Computed values

When δ′-NbN (P6_3/mmc) (along: 0 0 1) is calculated with r2SCAN, the peak tensile stress σ_max of the ideal crystal is 112 GPa and the strain at ultimate tensile strength (UTS) is 36 %.

We ran r2SCAN on cubic Ru2VSb (Fm-3m) (along: 1 1 1) and found that its peak tensile stress σ_max of the ideal crystal is 24.3 GPa and its strain at ultimate tensile strength (UTS) is 16 %.